Calculated properties

compound, case, method, remark, result
gaseous ZnCl2(NCMe), name: (acetonitrile)dichlorozinc, CCSD(T)//ωB97X-D3(BJ), not checked against measurements, ionization energy without geometry relaxation 10.50 eV; first adiabatic ionization energy 9.68 eV; adiabatic electron affinity (AEA) with the anion as a loose complex of fragments 0.88 eV; VDE (anion optimizes to a loose complex of fragments) 2.82 eV
gaseous Cr(CO)5(CNMe), name: pentacarbonyl(methyl isocyanide)chromium, B2GP-PLYP-D3(BJ)//ωB97X-D3(BJ), the double hybrid and the other functionals disagree, ionization energy without geometry relaxation 8.49 eV
gaseous CrO2Et2, name: diethyldioxochromium, ωB97M-V//ωB97X-D3(BJ), not checked against measurements; the double hybrid and the other functionals disagree, ionization energy without geometry relaxation 10.21 eV
gaseous Ti(OMe)4(NHMe2), name: (dimethylamine)tetramethoxotitanium, ωB97M-V//ωB97X-D3(BJ), not checked against measurements, ionization energy without geometry relaxation 9.20 eV; adiabatic electron affinity 0.51 eV; negative-ion vertical detachment energy 1.18 eV
gaseous CoCp(NH3), name: ammine(cyclopentadienyl)cobalt, CCSD(T)//ωB97X-D3(BJ), not checked against measurements, ionization energy without geometry relaxation 5.86 eV; first adiabatic ionization energy 5.91 eV
gaseous Zn(dmp)2, name: bis(3-dimethylaminopropyl)zinc, PBE0-D3(BJ)//ωB97X-D3(BJ), not checked against measurements, ionization energy without geometry relaxation 7.18 eV; first adiabatic ionization energy 6.39 eV
gaseous CuH(vtms), name: hydrido(vinyltrimethylsilane)copper, CCSD(T)//ωB97X-D3(BJ), not checked against measurements, ionization energy without geometry relaxation 8.53 eV; AIE (cation rearranges) 7.69 eV; adiabatic electron affinity 0.44 eV; negative-ion vertical detachment energy 0.72 eV
gaseous Hf(OMe)4(thf), name: tetramethoxo(tetrahydrofuran)hafnium, B2GP-PLYP-D3(BJ)//ωB97X-D3(BJ), not checked against measurements, ionization energy without geometry relaxation 9.08 eV; first adiabatic ionization energy 8.01 eV
gaseous RhI(CO)3, name: tricarbonyliodorhodium, B2GP-PLYP-D3(BJ)//ωB97X-D3(BJ), "not checked against measurements; this method's vertical and adiabatic electronic energies are in an impossible order, so at least one is poor", ionization energy without geometry relaxation 8.67 eV; first adiabatic ionization energy 8.91 eV
gaseous Se(NEtMe)2, name: bis(ethylmethylamido)selenium, B2GP-PLYP-D3(BJ)//ωB97X-D3(BJ), not checked against measurements, ionization energy without geometry relaxation 7.86 eV; adiabatic electron affinity (AEA) with the anion as a loose complex of fragments -0.01 eV; VDE (anion optimizes to a loose complex of fragments) 2.00 eV
gaseous PH(NEtMe)2, name: bis(ethylmethylamino)phosphine, PBE0-D3(BJ)//ωB97X-D3(BJ), not checked against measurements, ionization energy without geometry relaxation 7.64 eV; first adiabatic ionization energy 7.02 eV
gaseous V(NtBu)H3, name: (tert-butylimido)trihydridovanadium, ωB97M-V//ωB97X-D3(BJ), "not checked against measurements; unsure, as CCSD(T) disagrees; the double hybrid and the other functionals disagree", ionization energy without geometry relaxation 9.98 eV